Simulation summary

orthorhombic intermetallic MoCo5Pt6 in #71 was studied in SevenNet-l3i5 (machine-learned potential), where its volume equals 13.8 Å³ per atom.